Calculations on PaN2 (Fm-3m, cubic) with anisotropic Eliashberg theory in PBEsol yield a Tc (aniso. Eliashberg) of 1.4 K.

Calculations on TaWB2 (Amm2, orthorhombic) with DFT (r2SCAN) yield a mass density of 14.91 g/cc, a decomposition energy ΔEd (compound minus competing phases) of -7 meV per atom, an atomisation energy per atom of 7.72 eV per atom and a N(EF) of 0.33 per eV per atom.

With scattering in proportion to the density of states in r²SCAN, we obtain for In2HfCl6 (Fm-3m, cubic) (temperature: 600, doping: 21) a Seebeck coefficient α with DOS-proportional scattering at an n-type doping level of 10²¹ cm⁻³ and 600 K of -172 μV K⁻¹ and a Seebeck coefficient at 600 K and a hole concentration of 10²¹ cm⁻³ with a scattering rate proportional to the density of states of 49 μV K⁻¹.

Calculations on Li2BeCl4 (I-4, tetragonal) with DFT (r2SCAN) yield a formation energy from the elements of -1.9 eV per atom. In experiments on Li2BeCl4 (phase not stated), the formation enthalpy is -1320 kJ/mol, or -1.9544 eV/atom (298 K).

With DFT (r2SCAN), we obtain for NaNb2O4Br3 (Cmm2, orthorhombic) a magnetization M of 0.0 μ_B/atom.

With DFT (r2SCAN), we obtain for RbAu3 (P-62m) a formation energy from the elements of -0.2 eV per atom.

With r²SCAN+rVV10, we obtain for AlGe2HTe (P3m1, trigonal) a mass density of 4.24 g/cc, a decomposition energy ΔEd (compound minus competing phases) of 52 meV per atom and an atomisation energy per atom of 3.49 eV per atom.

Calculations on alpha-Ca3Al2N4 with DFT (r2SCAN) yield a magnetization M of 0.0 μ_B/atom.

Calculations on ZnMo3S4 (P1, triclinic) with DFT (r2SCAN) yield a magnetization M of 0.0 μ_B/atom.

Calculations on Y4MgAg3 (Im-3m, cubic) with DFT (PBEsol) yield a logarithmic average phonon frequency ω_log of 9.7 meV, a clean-limit London penetration depth of 80 nm, a ξ_clean of 1179 nm and a λ × mean-squared phonon energy of 69 meV².

With r²SCAN+rVV10, we obtain for Zr2NbIn (P4/mmm, tetragonal) a volume of 21 Å3/atom.

With DFT (r2SCAN), we obtain for LiSc3O4 (Pm-3m, cubic) a magnetization M of 0.0 μ_B/atom.